DFT results

Compound & Symmetry & System & Functional & Remark & Result \\
\hline
dissociation of adsorbed NiCl into adsorbed Ni and Cl on Al-terminated Ni2Al3(10-11) & - & - & harmonic transition-state theory on r2SCAN+rVV10//rev-vdW-DF2 & the same calculation in rev-vdW-DF2 missed its lab check on barriers & base-10 logarithm of the forward reaction rate constant in s⁻¹ at 200 °C 7.8; base-10 logarithm of the forward reaction rate constant in s⁻¹ at 300 °C 8.6; base-10 logarithm of the forward reaction rate constant in s⁻¹ at 400 °C 9.2; log10 kb (s⁻¹ per site, unit coverages) at 300 °C 11.0 \\
amorphous Ta3N5 network & - & reaction Ta-N + NH3 → Ta-NH2 + H-N of one molecule with one Ta-N bond, breaking one 1.97 Å bond, chosen for its low saddle-point energy, between an attacked Ta with 5 N ligands and a leaving N linking 3 Ta at 100° and 135° to the bond & PBE0-D3(BJ) on r2SCAN+rVV10 geometries & not checked against measurements; a learned potential made the glass; other bonds change too; the search is unsure in glasses with a metal & energy of the pre-reaction complex relative to the gas-phase molecule and the bare glass -0.40 eV \\
rutile-phase TiO2 containing 1 Nd and 1 Ta in place of Ti atoms per 16 formula units & - & lowest in energy of the arrangements tried, relaxed to σij = 0, Cm space group, indexed on the ideal rutile cell with a ≤ b & DFT-LDA & not checked against measurements; the rutile cell is partly reconstructed; the rutile cell can't hold a distortion that may lower it; the cell is polar, so this may be a frozen ferroelectric's response; undoped rutile TiO2 comes out much too soft; includes local shifts around the defects & ionic dipole moment per unit volume from formal charges 10.4 μC/cm2 \\
the reaction IrCp(CO)2* → Ir(cyclo[CCHCHCHCH])(CO)2* + H* on Ir(111) precovered with 1.9 (Cp) per nm² & - & 1.61 nm² cell & optB88-vdW//rev-vdW-DF2 & the same calculation in rev-vdW-DF2 missed its lab check on clean surfaces' barriers; an adsorbate's ring lies on the surface, and has nearly left its metal; the layer has a lower arrangement that the search missed & activation energy from the adsorbed reactant 0.69 eV \\
Si0.5Ge0.5(100) with every Si–Ge dimer saturated by OH (on Si) and H (on Ge), adjacent dimers in a row oppositely oriented & - & Si atom (in Cl3Si; bonded to 3 Cl, and to O of the surface) of reacted SiHCl3 (split into Cl3HOSi (with OH from the slab, with no bond to the surface) and H (on Si)), at a coverage of 0.82/nm² & PBEsol ΔSCF on r2SCAN+rVV10 geometries & its lab check passed, but had no case like this; one random arrangement of the alloy; other products may be lower & Si 2p3/2 binding energy (referenced to the vacuum level of the adsorbate-free surface, calibrated to one measured line) 107.94 eV; silicon 2p3/2 core-electron binding energy shift (ΔCEBE) from the same level in the substrate 4.18 eV \\
gas-phase ligand-exchange reaction TaF5 + In(CH3)3 → Ta(CH3)F4 + In(CH3)2F & - & - & ωB97X-D3(BJ) & - & entropy change at 298 K and 1 bar from the separated reactants to the singlet activated complex of step 2 of 2 -197.6 J/(mol K); ZPE correction to the TS enthalpy relative to the isolated reactants (singlet surface, step 2 of 2) 7.3 kJ/mol \\
hydrogen-passivated Si(111) surface with one H per outermost Si atom & - & Si atom (in SiH3; bonded to 3 H, and to Si of the surface) of reacted SiH2 (turned into SiH3 (with H from the slab, on Si)), at a coverage of 0.87/nm² & r2SCAN on r2SCAN+rVV10 geometries & other products may be lower & Bader effective charge of silicon in the ground state 1.94 e; q_Bader(Si) with the core hole (hole charge included) 0.86 e; adsorbate Bader electron gain in the core-hole state (overstates charge transfer) 0.85 \\
bare β-Si3N4(0001) & - & reaction BCl3 → BCl2* + Cl* (dissociative adsorption), slab area 1.50 nm² per cell & rev-vdW-DF2//r2SCAN+rVV10 & not checked against measurements & initial-state adsorption energy ΔE_ads (negative if energetically favourable) -1.68 eV; energy of reaction from isolated reactants to product -4.11 eV \\
ZrAl & Cmcm & interstitial N atom next to a Zr vacancy defect (N_i–Vac_Zr), in a hole beside the vacant site & r2SCAN + defect scattering theory & not checked against measurements; another form has nearly the same energy & orientationally averaged specific residual resistivity (dilute limit) 51.1 μΩ cm per at.%; a-axis residual resistivity per atomic percent in the dilute limit 23.9 μΩ cm per at.%; dilute-limit defect resistivity per at.% for current along b 67.5 μΩ cm per at.%; residual resistivity increase per at.% of defects along [001], dilute limit 61.8 μΩ cm per at.% \\
bare GaN(10-10) & - & reaction Si2Cl6 → SiCl3* + SiCl3* (dissociative adsorption; SiCl3 = trichlorosilyl), slab area 0.99 nm² per cell & r2SCAN+rVV10 & not checked against measurements & energy of reaction from isolated reactants to product -3.06 eV \\
hydroxylated rutile SnO2(110) with 4.7 terminal OH and 4.7 μ-OH per nm² & - & reaction O-ZnMe* + H2O → O-Zn(OH)* + CH4 (co-reactant's ligand exchange; following O-H* + ZnMe2 → O-ZnMe* + CH4; the grafted Zn is bonded to one O and one OH of the surface), periodic surface cell, 1.29 nm² & transition-state theory on r2SCAN+rVV10 & this method missed its lab check on barriers; sensitive to the slab's thickness & log10 of the surface reaction rate constant in s⁻¹, starting from the adsorbed state, at 400 °C 4.7 \\
amorphous Ga-Zn oxide (Ga:Zn = 5:1) & - & Ga atom (bonded to 4 O; 2.89 Å from the defect) at an O vacancy (charge +2; the missing O was bonded to 3 Ga; nearest metals Ga at 1.7 Å, Ga at 2.4 Å, Ga at 2.7 Å, Ga at 2.9 Å and Ga at 3.2 Å) & DFT (r2SCAN) & such values missed their lab check; a learned potential made the glass & ⁷¹Ga quadrupole coupling C_Q (eQV_zz/h) 27.9 MHz; asymmetry parameter of the nuclear quadrupole interaction 0.45 \\
AlN (aluminium nitride) & - & Al-site Li next to Al-site Li (LiAl–LiAl), charge -1, spin 1/2, about C1 symmetry, nucleus: N with 4 Al at 1.89 to 1.90 Å, 2.83 Å from the atom with the most spin & hybrid DFT (HSE06) & the ground state is unsure & ¹⁴N isotropic hyperfine coupling constant 5.48 MHz; ¹⁴N anisotropic hyperfine constant b (A∥ = a + 2b) 1.47 MHz; e²Qq/h (¹⁴N) 0.16 MHz; nuclear quadrupole coupling asymmetry η 0.60; atomic spin population (Voronoi partitioning) 0.026 electrons; s contribution to the site's PAW-sphere spin magnetisation 0.002 electrons \\
amorphous Ga-Zn oxide (Ga:Zn = 1:5) & - & Zn atom (neighbours O at 1.92, 1.97 and 2.07 Å; H at 1.61 Å; nearest metal Zn at 2.76 Å; 1.61 Å from the defect) at interstitial H (charge -1; as H on metal; nearest metals Zn at 1.6 Å, Zn at 1.7 Å, Zn at 2.7 Å, Zn at 2.9 Å and Zn at 3.0 Å) & HSE06 ΔSCF on r2SCAN geometries & not checked against measurements; a learned potential made the glass; usually not the lowest form at this charge; includes a lasting rearrangement of the glass; without the cell's charged background, about 0.2 eV higher per unit of positive charge & Zn 2p core-level shift (CLS) from the mean Zn binding energy in the pristine film 0.38 eV \\
interstitial C near the interface of SiO2 on 4H-SiC(1-100) & - & 2.4 Å into the 4H-SiC from interface 1, bonded to 1 C + 2 Si at charge +2, bonded to 1 C + 3 Si at charge -2 & DFT (r2SCAN) & one site in one model; the defect moves or rebonds away from this site; its depth differs with its charge; the same calculation in HSE06 missed its lab check & Fermi level above the 4H-SiC VBM at which charge states +1 and 0 have equal formation energy 1.15 eV; Fermi level above the 4H-SiC VBM at which charge states 0 and -1 have equal formation energy 2.00 eV \\
aqueous Zr-O scission with OH⁻ as the etching species (Zr(OH)3-OZr(OH)3 cluster for ZrO2) & - & microsolvated with 1 extra H2O, 1 mol·L⁻¹ etchant, hydrolysis mechanism & r2SCAN-D4/SMD//B3LYP-D4 & this method missed its lab check; includes the metal's uptake of water; the metal may hold too few waters; with so few waters the separated reactants lie too high, so the etchant seems too reactive; forms with a further bridge, which can be much lower, were left out & G(reactant complex) − G(separated reactants) at 25 °C -93.3 kJ/mol; relative Gibbs free energy of the Zr–O cleavage TS at 25 °C (separated reactants = 0) -41.3 kJ/mol; ΔG(separated reactants → product complex) at 25 °C -43.7 kJ/mol \\